{"compound": "H interstitial in amorphous In-Ga-Zn-O (In:Ga:Zn = 2:1:3)", "system": "averaged over sites", "method": "DFT-r2SCAN", "remark": "a learned potential made the glass; not checked against measurements; leaves out levels buried in the valence band, so may be too shallow; some of its traps are shallow in r2SCAN, and may ionise in a larger cell", "filled Kohn-Sham defect level relative to the conduction band minimum (charge -1, as a hydroxyl beside two trapped electrons) [eV]": -0.15}
{"compound": "oxygen vacancy in amorphous indium–gallium–zinc oxide (In:Ga:Zn atomic ratio 3:2:1)", "system": "O coordination 3 In + 1 Ga, mean of 3 sites", "method": "DFT-HSE06", "remark": "a learned potential made the glass; probably too shallow; leaves out levels buried in the valence band; some of its traps are shallow in r2SCAN, and may ionise in a larger cell", "position of the filled Kohn-Sham defect state relative to the CBM, q = 0 [eV]": -0.81}
{"compound": "H_O in a-GaZnO (Ga:Zn = 1:1)", "system": "mean over 4 sites with 2 Ga and 2 Zn nearby", "method": "DFT-HSE06", "remark": "a learned potential made the glass; not checked against measurements; leaves out levels buried in the valence band; some of its traps are shallow in r2SCAN, and may ionise in a larger cell", "position of the filled Kohn-Sham defect state relative to the CBM, q = -1 [eV]": -1.42}
{"compound": "oxygen vacancy in amorphous indium–gallium–zinc oxide (In:Ga:Zn atomic ratio 1:4:1)", "system": "3 Ga in the first coordination shell of the O site, averaged over 8 sites", "method": "DFT-HSE06", "remark": "a learned potential made the glass; probably too shallow; leaves out levels buried in the valence band; some of its traps are shallow in r2SCAN, and may ionise in a larger cell", "position of the filled Kohn-Sham defect state relative to the CBM, q = 0 [eV]": -2.05}
{"compound": "H_i in a-In-Ga-O (In:Ga = 3:1)", "system": "averaged over sites", "method": "DFT-HSE06", "remark": "a learned potential made the glass; not checked against measurements; leaves out levels buried in the valence band, so may be too shallow; some of its traps are shallow in r2SCAN, and may ionise in a larger cell", "filled Kohn-Sham defect level relative to the conduction band minimum (charge -1, as a hydroxyl beside two trapped electrons) [eV]": -0.66}
{"compound": "oxygen vacancy (V_O) in amorphous indium zinc oxide with In:Zn = 1:5", "system": "averaged over sites", "method": "DFT-HSE06", "remark": "a learned potential made the glass; probably too shallow; leaves out levels buried in the valence band, so may be too shallow; some of its traps are shallow in r2SCAN, and may ionise in a larger cell", "position of the filled Kohn-Sham defect state relative to the CBM, q = 0 [eV]": -0.91}
{"compound": "oxygen vacancy (V_O) in amorphous indium gallium oxide with In:Ga = 1:5", "system": "O coordination 1 In + 2 Ga, mean of 9 sites", "method": "DFT-HSE06", "remark": "a learned potential made the glass; probably too shallow; leaves out levels buried in the valence band", "position of the filled Kohn-Sham defect state relative to the CBM, q = 0 [eV]": -2.07}
{"compound": "oxygen vacancy in amorphous indium–gallium–zinc oxide (In:Ga:Zn atomic ratio 5:1:3)", "system": "averaged over sites", "method": "HSE06 (relaxed in HSE06)", "remark": "a learned potential made the glass; probably too shallow; leaves out levels buried in the valence band, so may be too shallow; some of its traps are shallow in r2SCAN, and may ionise in a larger cell", "position of the filled Kohn-Sham defect state relative to the CBM, q = 0 [eV]": -1.08}
{"compound": "an O vacancy holding one H in amorphous In-Ga-Zn oxide (In:Ga:Zn = 1:3:6)", "system": "mean over 8 sites with 1 Ga + 3 Zn around the site", "method": "DFT-HSE06", "remark": "a learned potential made the glass; not checked against measurements; leaves out levels buried in the valence band; some of its traps are shallow in r2SCAN, and may ionise in a larger cell", "position of the filled Kohn-Sham defect state relative to the CBM, q = -1 [eV]": -1.27}
{"compound": "oxygen vacancy (V_O) in amorphous indium zinc oxide with In:Zn = 2:1", "system": "averaged over sites", "method": "HSE06 (relaxed in HSE06)", "remark": "a learned potential made the glass; probably too shallow; leaves out levels buried in the valence band, so may be too shallow; some of its traps are shallow in r2SCAN, and may ionise in a larger cell", "position of the filled Kohn-Sham defect state relative to the CBM, q = 0 [eV]": -0.93}
{"compound": "low-density a-InGaZnO4 (5.24 g/cm³) with interstitial H", "system": "averaged over sites", "method": "HISS", "remark": "a learned potential made the glass; not checked against measurements; leaves out levels buried in the valence band, so may be too shallow; some of its traps are shallow in r2SCAN, and may ionise in a larger cell", "filled Kohn-Sham defect level relative to the conduction band minimum (charge -1, as a hydroxyl beside two trapped electrons) [eV]": -1.67}
{"compound": "H_i in a-In-Zn-O (In:Zn = 1:3)", "system": "averaged over sites", "method": "DFT-r2SCAN", "remark": "a learned potential made the glass; not checked against measurements; leaves out levels buried in the valence band, so may be too shallow; some of its traps are shallow in r2SCAN, and may ionise in a larger cell", "filled Kohn-Sham defect level relative to the conduction band minimum (charge -1, as a hydroxyl beside two trapped electrons) [eV]": 0.11}
{"compound": "an O vacancy holding one H in amorphous In-Ga oxide (In:Ga = 1:1)", "system": "mean over sites", "method": "DFT-HSE06", "remark": "a learned potential made the glass; not checked against measurements; leaves out levels buried in the valence band, so may be too shallow; some of its traps are shallow in r2SCAN, and may ionise in a larger cell", "position of the filled Kohn-Sham defect state relative to the CBM, q = -1 [eV]": -1.03}
{"compound": "interstitial H in amorphous Ga2O3", "system": "mean over sites", "method": "DFT-HSE06", "remark": "a learned potential made the glass; not checked against measurements; leaves out levels buried in the valence band, so may be too shallow; some of its traps are shallow in r2SCAN, and may ionise in a larger cell", "filled Kohn-Sham defect level relative to the conduction band minimum (charge -1, as a hydroxyl beside two trapped electrons) [eV]": -2.00}
{"compound": "oxygen vacancy in amorphous indium–gallium–zinc oxide (In:Ga:Zn atomic ratio 3:1:1)", "system": "O coordination 2 In + 1 Zn, mean of 3 sites", "method": "DFT-HSE06", "remark": "a learned potential made the glass; probably too shallow; leaves out levels buried in the valence band; some of its traps are shallow in r2SCAN, and may ionise in a larger cell", "position of the filled Kohn-Sham defect state relative to the CBM, q = 0 [eV]": -0.62}
{"compound": "H interstitial in amorphous In-Ga-Zn-O (In:Ga:Zn = 2:1:2)", "system": "averaged over sites", "method": "HSE06 (relaxed in HSE06)", "remark": "a learned potential made the glass; not checked against measurements; leaves out levels buried in the valence band, so may be too shallow; some of its traps are shallow in r2SCAN, and may ionise in a larger cell", "filled Kohn-Sham defect level relative to the conduction band minimum (charge -1, as a hydroxyl beside two trapped electrons) [eV]": -0.83}
{"compound": "V_O containing one H in amorphous In_3Ga_1Zn_2O_x", "system": "averaged over sites", "method": "HSE06 (relaxed in HSE06)", "remark": "a learned potential made the glass; not checked against measurements; leaves out levels buried in the valence band, so may be too shallow; some of its traps are shallow in r2SCAN, and may ionise in a larger cell", "position of the filled Kohn-Sham defect state relative to the CBM, q = -1 [eV]": -0.70}
{"compound": "oxygen vacancy (V_O) in amorphous indium zinc oxide with In:Zn = 5:1", "system": "O coordination 3 In + 1 Zn, mean of 3 sites", "method": "DFT-HSE06", "remark": "a learned potential made the glass; probably too shallow; leaves out levels buried in the valence band; some of its traps are shallow in r2SCAN, and may ionise in a larger cell", "position of the filled Kohn-Sham defect state relative to the CBM, q = 0 [eV]": -0.24}
{"compound": "an O vacancy in amorphous In-Ga oxide (In:Ga = 1:2)", "system": "mean over 4 sites with 2 In + 2 Ga around the O site", "method": "DFT-HSE06", "remark": "a learned potential made the glass; probably too shallow; leaves out levels buried in the valence band; some of its traps are shallow in r2SCAN, and may ionise in a larger cell", "position of the filled Kohn-Sham defect state relative to the CBM, q = 0 [eV]": -1.60}
{"compound": "an O vacancy holding one H in amorphous In-Ga-Zn oxide (In:Ga:Zn = 10:1:1)", "system": "mean over 5 sites with 4 In around the site", "method": "DFT-HSE06", "remark": "a learned potential made the glass; not checked against measurements; leaves out levels buried in the valence band; some of its traps are shallow in r2SCAN, and may ionise in a larger cell", "position of the filled Kohn-Sham defect state relative to the CBM, q = -1 [eV]": -0.42}
{"compound": "V_O containing one H in a-In2O3", "system": "averaged over sites", "method": "HSE06 (relaxed in HSE06)", "remark": "a learned potential made the glass; not checked against measurements; only 7 of 21 sites gave a value; leaves out levels buried in the valence band, so may be too shallow; some of its traps are shallow in r2SCAN, and may ionise in a larger cell", "position of the filled Kohn-Sham defect state relative to the CBM, q = -1 [eV]": -0.55}
{"compound": "V_O containing one H in amorphous In_2Ga_3Zn_1O_x", "system": "averaged over sites", "method": "HISS", "remark": "a learned potential made the glass; not checked against measurements; leaves out levels buried in the valence band, so may be too shallow; some of its traps are shallow in r2SCAN, and may ionise in a larger cell", "position of the filled Kohn-Sham defect state relative to the CBM, q = -1 [eV]": -1.64}